DFT results

Task: estimate the r2SCAN+rVV10//rev-vdW-DF2 result for the reaction Ir(CH2CHCH2)(CO)3(g) + 1/2 H2(g) → Ir(s) + CH3CHCH2(g) + 3 CO(g) (remark: this method missed its lab check, putting depositions too far uphill).
Answer: electronic contribution to the reaction energy 1.48 eV, Δ<sub>r</sub>G at 200 °C, p<sub>i</sub> = 1 bar for every gas -0.37 eV, Δ<sub>r</sub>G at 300 °C, p<sub>i</sub> = 1 bar for every gas -0.74 eV and Δ<sub>r</sub>G at 400 °C, p<sub>i</sub> = 1 bar for every gas -1.10 eV

Task: estimate the r2SCAN+rVV10//rev-vdW-DF2 result for the reaction Ni(Me-amd)2(g) → Ni(s) + HMe-amd(g) + CH3NC(CH3)NCH2(g) (HMe-amd: N,N'-dimethylacetamidine, Me-amd: N,N'-dimethylacetamidinate) (remark: this method missed its lab check, putting depositions too far uphill).
Answer: electronic contribution to the reaction energy 0.37 eV, Δ<sub>r</sub>G at 200 °C, p<sub>i</sub> = 1 bar for every gas -0.45 eV, Δ<sub>r</sub>G at 300 °C, p<sub>i</sub> = 1 bar for every gas -0.61 eV and Δ<sub>r</sub>G at 400 °C, p<sub>i</sub> = 1 bar for every gas -0.77 eV

Task: estimate the RPBE//rev-vdW-DF2 result for the reaction 5/2 RuSi(s) + Ru(CO)5(g) → 5/2 SiO2(s) + 7/2 Ru(s) + 5 C(s) (remark: this method missed its lab check, putting depositions too far uphill).
Answer: electronic contribution to the reaction energy -8.75 eV, Δ<sub>r</sub>G at 200 °C, p<sub>i</sub> = 1 bar for every gas -6.70 eV, Δ<sub>r</sub>G at 300 °C, p<sub>i</sub> = 1 bar for every gas -6.31 eV and Δ<sub>r</sub>G at 400 °C, p<sub>i</sub> = 1 bar for every gas -5.91 eV

Task: estimate the optB88-vdW//rev-vdW-DF2 result for the reaction 3 MoO2Br2(g) → Mo(s) + 2 MoOBr3(g) + 2 O2(g) (remark: this method missed its lab check, putting depositions too far uphill).
Answer: electronic contribution to the reaction energy 10.40 eV, Δ<sub>r</sub>G at 200 °C, p<sub>i</sub> = 1 bar for every gas 9.49 eV, Δ<sub>r</sub>G at 300 °C, p<sub>i</sub> = 1 bar for every gas 9.31 eV and Δ<sub>r</sub>G at 400 °C, p<sub>i</sub> = 1 bar for every gas 9.13 eV

Q: What does r2SCAN+rVV10//rev-vdW-DF2 give for the reaction Ti(N(CH3)2)4(g) + 2/3 Si3H8(g) → TiSi2(s) + 4 CH3NCH2(g) + 14/3 H2(g) (remark: this method missed its lab check, putting depositions too far uphill)?
A: The electronic contribution to the reaction energy is 5.12 eV, the Δ<sub>r</sub>G at 200 °C, p<sub>i</sub> = 1 bar for every gas is 0.10 eV, the Δ<sub>r</sub>G at 300 °C, p<sub>i</sub> = 1 bar for every gas is -0.78 eV and the Δ<sub>r</sub>G at 400 °C, p<sub>i</sub> = 1 bar for every gas is -1.67 eV.

Q: What does optB88-vdW//rev-vdW-DF2 give for the reaction ScCp2Cl(g) + 12 Al(CH3)2Cl(g) → Al3Sc(s) + 2 AlCp(g) + 6 Al(CH3)Cl2(g) + AlCl(g) + 18 CH3(g) (remark: this method missed its lab check, putting depositions too far uphill)?
A: The electronic contribution to the reaction energy is 37.55 eV, the Δ<sub>r</sub>G at 200 °C, p<sub>i</sub> = 1 bar for every gas is 27.25 eV, the Δ<sub>r</sub>G at 300 °C, p<sub>i</sub> = 1 bar for every gas is 25.46 eV and the Δ<sub>r</sub>G at 400 °C, p<sub>i</sub> = 1 bar for every gas is 23.68 eV.

Task: estimate the rev-vdW-DF2 result for the reaction Rh(acac)3(g) + 3/2 Si2H6(g) → Rh(s) + 3 SiH3OC(CH3)(CHC(CH3)(O))(g) (acac: acetylacetonate) (remark: this method missed its lab check, putting depositions too far uphill).
Answer: electronic contribution to the reaction energy -1.44 eV, Δ<sub>r</sub>G at 200 °C, p<sub>i</sub> = 1 bar for every gas -2.00 eV, Δ<sub>r</sub>G at 300 °C, p<sub>i</sub> = 1 bar for every gas -2.12 eV and Δ<sub>r</sub>G at 400 °C, p<sub>i</sub> = 1 bar for every gas -2.23 eV

Q: What does rev-vdW-DF2 give for the reaction 5/2 TiSi(s) + SiHCl3(g) → 7/4 TiSi2(s) + 3/4 TiCl4(g) + 1/2 H2(g) (remark: this method missed its lab check, putting depositions too far uphill)?
A: The electronic contribution to the reaction energy is -0.43 eV, the Δ<sub>r</sub>G at 200 °C, p<sub>i</sub> = 1 bar for every gas is -0.62 eV, the Δ<sub>r</sub>G at 300 °C, p<sub>i</sub> = 1 bar for every gas is -0.66 eV and the Δ<sub>r</sub>G at 400 °C, p<sub>i</sub> = 1 bar for every gas is -0.69 eV.

Task: estimate the optB88-vdW//rev-vdW-DF2 result for the reaction NiCp(NO)(g) + 4 SiHCl3(g) + 4 H2(g) → NiSi(s) + CpH(g) + 3 SiCl2(g) + 6 HCl(g) + NH3(g) + H2O(g) (remark: this method missed its lab check, putting depositions too far uphill).
Answer: electronic contribution to the reaction energy 5.04 eV, Δ<sub>r</sub>G at 200 °C, p<sub>i</sub> = 1 bar for every gas 2.79 eV, Δ<sub>r</sub>G at 300 °C, p<sub>i</sub> = 1 bar for every gas 2.26 eV and Δ<sub>r</sub>G at 400 °C, p<sub>i</sub> = 1 bar for every gas 1.74 eV

Task: estimate the RPBE//rev-vdW-DF2 result for the reaction 3 MoCl4(g) + SiCl4(g) + 8 H2(g) → Mo3Si(s) + 16 HCl(g) (remark: this method missed its lab check, putting depositions too far uphill).
Answer: electronic contribution to the reaction energy 3.58 eV, Δ<sub>r</sub>G at 200 °C, p<sub>i</sub> = 1 bar for every gas 1.09 eV, Δ<sub>r</sub>G at 300 °C, p<sub>i</sub> = 1 bar for every gas 0.56 eV and Δ<sub>r</sub>G at 400 °C, p<sub>i</sub> = 1 bar for every gas 0.03 eV

Q: What does r2SCAN+rVV10//rev-vdW-DF2 give for the reaction Ni(CO)4(g) + 2 SiH3N(CH3)2(g) → NiSi2(s) + 2 CH3NCH2(g) + 4 CO(g) + 4 H2(g) (remark: this method missed its lab check, putting depositions too far uphill)?
A: The electronic contribution to the reaction energy is 4.80 eV, the Δ<sub>r</sub>G at 200 °C, p<sub>i</sub> = 1 bar for every gas is -0.09 eV, the Δ<sub>r</sub>G at 300 °C, p<sub>i</sub> = 1 bar for every gas is -0.97 eV and the Δ<sub>r</sub>G at 400 °C, p<sub>i</sub> = 1 bar for every gas is -1.85 eV.

Q: What does RPBE//rev-vdW-DF2 give for the reaction TiBr4(g) + 7/4 N2H4(g) → TiN(s) + 3/4 N2(g) + 4 HBr(g) + NH3(g) (remark: this method missed its lab check, putting depositions too far uphill)?
A: The electronic contribution to the reaction energy is 0.21 eV, the Δ<sub>r</sub>G at 200 °C, p<sub>i</sub> = 1 bar for every gas is -2.18 eV, the Δ<sub>r</sub>G at 300 °C, p<sub>i</sub> = 1 bar for every gas is -2.56 eV and the Δ<sub>r</sub>G at 400 °C, p<sub>i</sub> = 1 bar for every gas is -2.94 eV.

Q: What does r2SCAN+rVV10//rev-vdW-DF2 give for the reaction CoH(PF3)4(g) + SiCl4(g) + 3/2 H2(g) → CoSi(s) + 4 PF3(g) + 4 HCl(g) (remark: this method missed its lab check, putting depositions too far uphill)?
A: The electronic contribution to the reaction energy is 4.97 eV, the Δ<sub>r</sub>G at 200 °C, p<sub>i</sub> = 1 bar for every gas is 1.28 eV, the Δ<sub>r</sub>G at 300 °C, p<sub>i</sub> = 1 bar for every gas is 0.57 eV and the Δ<sub>r</sub>G at 400 °C, p<sub>i</sub> = 1 bar for every gas is -0.13 eV.

Q: What does RPBE//rev-vdW-DF2 give for the reaction Ti(N(CH3)2)4(g) + 3 [Al(CH3)2Cl]2(g) + 5/2 H2(g) → Al3Ti(s) + 3 Al(CH3)Cl2(g) + 4 CH3NCH2(g) + 9 CH4(g) (remark: this method missed its lab check, putting depositions too far uphill)?
A: The electronic contribution to the reaction energy is 1.02 eV, the Δ<sub>r</sub>G at 200 °C, p<sub>i</sub> = 1 bar for every gas is -5.10 eV, the Δ<sub>r</sub>G at 300 °C, p<sub>i</sub> = 1 bar for every gas is -6.34 eV and the Δ<sub>r</sub>G at 400 °C, p<sub>i</sub> = 1 bar for every gas is -7.55 eV.

Q: What does rev-vdW-DF2 give for the reaction Ru(cod)(CO)3(g) + 4 N2H4(g) → Ru(s) + 8 HCN(g) + 3 CO(g) + 10 H2(g) (cod: 1,5-cyclooctadiene) (remark: this method missed its lab check, putting depositions too far uphill)?
A: The electronic contribution to the reaction energy is 12.48 eV, the Δ<sub>r</sub>G at 200 °C, p<sub>i</sub> = 1 bar for every gas is -1.34 eV, the Δ<sub>r</sub>G at 300 °C, p<sub>i</sub> = 1 bar for every gas is -3.62 eV and the Δ<sub>r</sub>G at 400 °C, p<sub>i</sub> = 1 bar for every gas is -5.91 eV.

Q: What does RPBE//rev-vdW-DF2 give for the reaction 1/2 [RhCl(CO)2]2(g) + 3/2 [Al(CH3)2Cl]2(g) + 2 H2(g) → RhAl(s) + 2 Al(CH3)Cl2(g) + 2 CO(g) + 4 CH4(g) (remark: this method missed its lab check, putting depositions too far uphill)?
A: The electronic contribution to the reaction energy is -2.65 eV, the Δ<sub>r</sub>G at 200 °C, p<sub>i</sub> = 1 bar for every gas is -5.10 eV, the Δ<sub>r</sub>G at 300 °C, p<sub>i</sub> = 1 bar for every gas is -5.63 eV and the Δ<sub>r</sub>G at 400 °C, p<sub>i</sub> = 1 bar for every gas is -6.14 eV.

Q: What does r2SCAN+rVV10//rev-vdW-DF2 give for the reaction 3/2 RhSi(s) + Rh(CH2CHCH2)3(g) → 1/2 Rh5Si3(s) + 21/4 C(s) + 15/4 CH4(g) (remark: this method missed its lab check, putting depositions too far uphill)?
A: The electronic contribution to the reaction energy is -5.97 eV, the Δ<sub>r</sub>G at 200 °C, p<sub>i</sub> = 1 bar for every gas is -7.71 eV, the Δ<sub>r</sub>G at 300 °C, p<sub>i</sub> = 1 bar for every gas is -8.04 eV and the Δ<sub>r</sub>G at 400 °C, p<sub>i</sub> = 1 bar for every gas is -8.36 eV.

Q: What does rev-vdW-DF2 give for the reaction 31 Mo(s) + Mo(PhEt)2(g) → 16 Mo2C(s) + 10 H2(g) (PhEt: ethylbenzene) (remark: this method missed its lab check, putting depositions too far uphill)?
A: The electronic contribution to the reaction energy is -8.81 eV, the Δ<sub>r</sub>G at 200 °C, p<sub>i</sub> = 1 bar for every gas is -16.41 eV, the Δ<sub>r</sub>G at 300 °C, p<sub>i</sub> = 1 bar for every gas is -17.45 eV and the Δ<sub>r</sub>G at 400 °C, p<sub>i</sub> = 1 bar for every gas is -18.54 eV.

Q: What does optB88-vdW//rev-vdW-DF2 give for the reaction 2 [IrCl3]2(g) + 18 SiH2I2(g) → Ir4Si5(s) + 9 SiI4(g) + 4 SiHCl3(g) + 16 H2(g) (remark: this method missed its lab check, putting depositions too far uphill)?
A: The electronic contribution to the reaction energy is -22.99 eV, the Δ<sub>r</sub>G at 200 °C, p<sub>i</sub> = 1 bar for every gas is -26.24 eV, the Δ<sub>r</sub>G at 300 °C, p<sub>i</sub> = 1 bar for every gas is -26.81 eV and the Δ<sub>r</sub>G at 400 °C, p<sub>i</sub> = 1 bar for every gas is -27.42 eV.

Task: estimate the RPBE//rev-vdW-DF2 result for the reaction NbI5(g) + 9/2 SiH3CH3(g) → NbSi2(s) + 5/2 SiI2(g) + 27/4 H2(g) + 9/2 CH3(g) (remark: this method missed its lab check, putting depositions too far uphill).
Answer: electronic contribution to the reaction energy 10.61 eV, Δ<sub>r</sub>G at 200 °C, p<sub>i</sub> = 1 bar for every gas 4.61 eV, Δ<sub>r</sub>G at 300 °C, p<sub>i</sub> = 1 bar for every gas 3.53 eV and Δ<sub>r</sub>G at 400 °C, p<sub>i</sub> = 1 bar for every gas 2.44 eV

Q: What does RPBE//rev-vdW-DF2 give for the reaction TaCp(CO)4(g) + 4 SiH2I2(g) → TaSi2(s) + 2 SiI4(g) + 5/2 C2H4(g) + 4 CO(g) + 3/2 H2(g) (remark: this method missed its lab check, putting depositions too far uphill)?
A: The electronic contribution to the reaction energy is 1.84 eV, the Δ<sub>r</sub>G at 200 °C, p<sub>i</sub> = 1 bar for every gas is -1.23 eV, the Δ<sub>r</sub>G at 300 °C, p<sub>i</sub> = 1 bar for every gas is -1.87 eV and the Δ<sub>r</sub>G at 400 °C, p<sub>i</sub> = 1 bar for every gas is -2.50 eV.

Q: What does optB88-vdW//rev-vdW-DF2 give for the reaction 2 NiCp(NO)(g) + 10 Al(CH3)2Cl(g) → Ni2Al3(s) + 2 AlCp(g) + 5 Al(CH3)Cl2(g) + 2 HCN(g) + 2 CO(g) + 5 H2(g) + 11 CH3(g) (remark: this method missed its lab check, putting depositions too far uphill)?
A: The electronic contribution to the reaction energy is 21.49 eV, the Δ<sub>r</sub>G at 200 °C, p<sub>i</sub> = 1 bar for every gas is 10.61 eV, the Δ<sub>r</sub>G at 300 °C, p<sub>i</sub> = 1 bar for every gas is 8.77 eV and the Δ<sub>r</sub>G at 400 °C, p<sub>i</sub> = 1 bar for every gas is 6.93 eV.

Task: estimate the r2SCAN+rVV10//rev-vdW-DF2 result for the reaction Ru(C6H6)(chd)(g) + 6 Al(C2H5)3(g) → RuAl6(s) + 2 C6H6(g) + 17/2 C2H4(g) + 19/2 C2H6(g) + 1/2 H2(g) (chd: 1,3-cyclohexadiene) (remark: this method missed its lab check, putting depositions too far uphill).
Answer: electronic contribution to the reaction energy -2.68 eV, Δ<sub>r</sub>G at 200 °C, p<sub>i</sub> = 1 bar for every gas -11.07 eV, Δ<sub>r</sub>G at 300 °C, p<sub>i</sub> = 1 bar for every gas -12.70 eV and Δ<sub>r</sub>G at 400 °C, p<sub>i</sub> = 1 bar for every gas -14.28 eV

Task: estimate the rev-vdW-DF2 result for the reaction 2 Ru(C6H6)(chd)(g) + 3 SiH4(g) → Ru2Si3(s) + 4 C6H6(g) + 8 H2(g) (chd: 1,3-cyclohexadiene) (remark: this method missed its lab check, putting depositions too far uphill).
Answer: electronic contribution to the reaction energy -5.68 eV, Δ<sub>r</sub>G at 200 °C, p<sub>i</sub> = 1 bar for every gas -10.27 eV, Δ<sub>r</sub>G at 300 °C, p<sub>i</sub> = 1 bar for every gas -11.09 eV and Δ<sub>r</sub>G at 400 °C, p<sub>i</sub> = 1 bar for every gas -11.93 eV

Task: estimate the rev-vdW-DF2 result for the reaction 4 RhSi(s) + RhCp(CO)2(g) → Rh5Si3(s) + SiO2(s) + 23/4 C(s) + 5/4 CH4(g) (remark: this method missed its lab check, putting depositions too far uphill).
Answer: electronic contribution to the reaction energy -7.81 eV, Δ<sub>r</sub>G at 200 °C, p<sub>i</sub> = 1 bar for every gas -7.38 eV, Δ<sub>r</sub>G at 300 °C, p<sub>i</sub> = 1 bar for every gas -7.29 eV and Δ<sub>r</sub>G at 400 °C, p<sub>i</sub> = 1 bar for every gas -7.20 eV

Q: What does RPBE//rev-vdW-DF2 give for the reaction 5 Al(C2H5)3(g) + 4 Ti(CH3)Cl3(g) → TiAl(s) + 4 Al(C2H5)2(CH3)(g) + 3 TiCl4(g) + 7/2 C2H4(g) + 7/2 C2H6(g) (remark: this method missed its lab check, putting depositions too far uphill)?
A: The electronic contribution to the reaction energy is -0.92 eV, the Δ<sub>r</sub>G at 200 °C, p<sub>i</sub> = 1 bar for every gas is -4.03 eV, the Δ<sub>r</sub>G at 300 °C, p<sub>i</sub> = 1 bar for every gas is -4.65 eV and the Δ<sub>r</sub>G at 400 °C, p<sub>i</sub> = 1 bar for every gas is -5.25 eV.

Task: estimate the rev-vdW-DF2 result for the reaction 3 Ir(Me-amd)(CO)2(g) + 5 SiH3N(CH3)2(g) → Ir3Si5(s) + 3 CH3CHNCH3(g) + 5 CH3NCH2(g) + 3 HCN(g) + 6 CO(g) + 23/2 H2(g) (Me-amd: N,N'-dimethylacetamidinate) (remark: this method missed its lab check, putting depositions too far uphill).
Answer: electronic contribution to the reaction energy 10.87 eV, Δ<sub>r</sub>G at 200 °C, p<sub>i</sub> = 1 bar for every gas -4.03 eV, Δ<sub>r</sub>G at 300 °C, p<sub>i</sub> = 1 bar for every gas -6.66 eV and Δ<sub>r</sub>G at 400 °C, p<sub>i</sub> = 1 bar for every gas -9.30 eV

Q: What does r2SCAN+rVV10//rev-vdW-DF2 give for the gas-to-solid reaction forming one MoSi<sub>2</sub>(s) from MoCl<sub>5</sub>(g) and 13/2 SiH<sub>2</sub>Cl<sub>2</sub>(g), with 9/2 SiCl<sub>4</sub>(g) and 13/2 H<sub>2</sub>(g) as by-products (remark: this method missed its lab check, putting depositions too far uphill)?
A: The electronic contribution to the reaction energy is -5.21 eV, the Δ<sub>r</sub>G at 200 °C, p<sub>i</sub> = 1 bar for every gas is -6.38 eV, the Δ<sub>r</sub>G at 300 °C, p<sub>i</sub> = 1 bar for every gas is -6.57 eV and the Δ<sub>r</sub>G at 400 °C, p<sub>i</sub> = 1 bar for every gas is -6.77 eV.

Q: What does optB88-vdW//rev-vdW-DF2 give for the reaction 13/15 Al3Ta(s) + TaI5(g) → 14/15 Ta2Al(s) + 5/3 AlI3(s) (remark: this method missed its lab check, putting depositions too far uphill)?
A: The electronic contribution to the reaction energy is -2.90 eV, the Δ<sub>r</sub>G at 200 °C, p<sub>i</sub> = 1 bar for every gas is -2.08 eV, the Δ<sub>r</sub>G at 300 °C, p<sub>i</sub> = 1 bar for every gas is -1.93 eV and the Δ<sub>r</sub>G at 400 °C, p<sub>i</sub> = 1 bar for every gas is -1.78 eV.

Task: estimate the optB88-vdW//rev-vdW-DF2 result for the reaction 15/16 Mo3Si(s) + SiH3Cl(g) → 9/16 Mo5Si3(s) + 1/4 SiCl4(g) + 3/2 H2(g) (remark: not checked against measurements).
Answer: electronic contribution to the reaction energy -0.60 eV, Δ<sub>r</sub>G at 200 °C, p<sub>i</sub> = 1 bar for every gas -0.94 eV, Δ<sub>r</sub>G at 300 °C, p<sub>i</sub> = 1 bar for every gas -1.00 eV and Δ<sub>r</sub>G at 400 °C, p<sub>i</sub> = 1 bar for every gas -1.06 eV

Task: estimate the r2SCAN+rVV10//rev-vdW-DF2 result for the reaction 13/3 TiSi2(s) + Ti(N(CH3)2)3Cp(g) → 26/3 SiC(s) + 7/3 TiC(s) + 3 TiN(s) + 23/2 H2(g) (remark: this method missed its lab check, putting depositions too far uphill).
Answer: electronic contribution to the reaction energy -10.16 eV, Δ<sub>r</sub>G at 200 °C, p<sub>i</sub> = 1 bar for every gas -17.71 eV, Δ<sub>r</sub>G at 300 °C, p<sub>i</sub> = 1 bar for every gas -18.75 eV and Δ<sub>r</sub>G at 400 °C, p<sub>i</sub> = 1 bar for every gas -19.81 eV

Task: estimate the optB88-vdW//rev-vdW-DF2 result for the reaction 3/2 NiAl(s) + Ni(CH2CHCH2)2(g) → 1/2 Ni5Al3(s) + 7/2 C(s) + 5/2 CH4(g) (remark: this method missed its lab check, putting depositions too far uphill).
Answer: electronic contribution to the reaction energy -4.21 eV, Δ<sub>r</sub>G at 200 °C, p<sub>i</sub> = 1 bar for every gas -4.95 eV, Δ<sub>r</sub>G at 300 °C, p<sub>i</sub> = 1 bar for every gas -5.10 eV and Δ<sub>r</sub>G at 400 °C, p<sub>i</sub> = 1 bar for every gas -5.23 eV